crystal  space group  system  functional  result
rocksalt thorium mononitride(0 0 1) surface  -  film thickness 10.2 Å  r2SCAN  nearest-neighbor distance averaged over all atoms 2.401 Å; film thickness (nucleus to nucleus) 7.617 Å; separation of the closest pair of atoms 2.314 Å
Zr2VTe6  C2/m  sheet, 1 layer  r2SCAN+D3(BJ)  nearest-neighbor distance averaged over all atoms 2.816 Å; thickness between the outermost atoms 3.618 Å; lattice constant a 3.913 Å; b 19.95 Å
WRu4Al3  I4/mmm  (100) surface, 6.4 Å film  r2SCAN  nearest-neighbor distance averaged over all atoms 2.562 Å; film thickness (nucleus to nucleus) 4.415 Å; separation of the closest pair of atoms 2.525 Å
Hf2ZrN2(11-20) surface  R3m  film thickness 8.0 Å  r2SCAN  nearest-neighbor distance averaged over all atoms 2.124 Å; film thickness (nucleus to nucleus) 6.449 Å; separation of the closest pair of atoms 2.010 Å